Simulation summary

G0W0@ωB97X-D3(BJ)//ωB97X-D3(BJ) run on gaseous BMe(OEt), name: ethoxo(methyl)boron (remark: not checked against measurements) finished: binding energy of occupied level 13, counted from the highest, with levels of like energy grouped = 16.6 eV, binding energy of occupied level 14, counted from the highest, with levels of like energy grouped = 17.8 eV, binding energy of occupied level 15, counted from the highest, with levels of like energy grouped = 21.1 eV, binding energy of occupied level 16, counted from the highest, with levels of like energy grouped = 22.7 eV, binding energy of occupied level 17, counted from the highest, with levels of like energy grouped = 24.7 eV, binding energy of occupied level 18, counted from the highest, with levels of like energy grouped = 31.9 eV
G0W0@ωB97X-D3(BJ)//ωB97X-D3(BJ) run on gaseous Mo(CO)3(CNMe), name: tricarbonyl(methyl isocyanide)molybdenum (remark: not checked against measurements) finished: binding energy of occupied level 13, counted from the highest, with levels of like energy grouped = 19.0 eV, binding energy of occupied level 14, counted from the highest, with levels of like energy grouped = 25.4 eV, binding energy of occupied level 15, counted from the highest, with levels of like energy grouped = 30.2 eV, binding energy of occupied level 16, counted from the highest, with levels of like energy grouped = 33.0 eV
G0W0@ωB97X-D3(BJ)//ωB97X-D3(BJ) run on gaseous 2-C4F6, name: hexafluoro-2-butyne (remark: not checked against measurements) finished: binding energy of occupied level 13, counted from the highest, with levels of like energy grouped = 39.0 eV
G0W0@ωB97X-D3(BJ)//ωB97X-D3(BJ) run on gaseous MnCp(CO)2(PH3), name: dicarbonyl(cyclopentadienyl)(phosphine)manganese (remark: not checked against measurements) finished: binding energy of occupied level 13, counted from the highest, with levels of like energy grouped = 14.8 eV, binding energy of occupied level 14, counted from the highest, with levels of like energy grouped = 15.3 eV, binding energy of occupied level 15, counted from the highest, with levels of like energy grouped = 17.8 eV, binding energy of occupied level 16, counted from the highest, with levels of like energy grouped = 17.8 eV, binding energy of occupied level 17, counted from the highest, with levels of like energy grouped = 18.2 eV, binding energy of occupied level 18, counted from the highest, with levels of like energy grouped = 18.2 eV
G0W0@ωB97X-D3(BJ)//ωB97X-D3(BJ) run on gaseous As(iPr)3, name: triisopropylarsine (remark: not checked against measurements) finished: binding energy of occupied level 13, counted from the highest, with levels of like energy grouped = 20.3 eV, binding energy of occupied level 14, counted from the highest, with levels of like energy grouped = 22.2 eV, binding energy of occupied level 15, counted from the highest, with levels of like energy grouped = 24.6 eV, binding energy of occupied level 16, counted from the highest, with levels of like energy grouped = 25.1 eV
G0W0@ωB97X-D3(BJ)//ωB97X-D3(BJ) run on gaseous La(SiMe3)Cl2, name: dichloro(trimethylsilyl)lanthanum (remark: not checked against measurements) finished: binding energy of occupied level 13, counted from the highest, with levels of like energy grouped = 22.8 eV, binding energy of occupied level 14, counted from the highest, with levels of like energy grouped = 23.2 eV, binding energy of occupied level 15, counted from the highest, with levels of like energy grouped = 23.4 eV, binding energy of occupied level 16, counted from the highest, with levels of like energy grouped = 26.5 eV, binding energy of occupied level 17, counted from the highest, with levels of like energy grouped = 26.8 eV
G0W0@ωB97X-D3(BJ)//ωB97X-D3(BJ) run on gaseous Sb(vinyl)2, name: divinylantimony (remark: not checked against measurements) finished: binding energy of occupied level 13, counted from the highest, with levels of like energy grouped = 16.9 eV, binding energy of occupied level 14, counted from the highest, with levels of like energy grouped = 18.7 eV, binding energy of occupied level 15, counted from the highest, with levels of like energy grouped = 19.6 eV, binding energy of occupied level 16, counted from the highest, with levels of like energy grouped = 24.2 eV
G0W0@ωB97X-D3(BJ)//ωB97X-D3(BJ) run on gaseous TaCl5(PMe3), name: pentachloro(trimethylphosphine)tantalum (remark: not checked against measurements) finished: binding energy of occupied level 13, counted from the highest, with levels of like energy grouped = 16.2 eV, binding energy of occupied level 14, counted from the highest, with levels of like energy grouped = 18.8 eV, binding energy of occupied level 15, counted from the highest, with levels of like energy grouped = 23.3 eV, binding energy of occupied level 16, counted from the highest, with levels of like energy grouped = 24.2 eV, binding energy of occupied level 17, counted from the highest, with levels of like energy grouped = 24.6 eV, binding energy of occupied level 18, counted from the highest, with levels of like energy grouped = 24.9 eV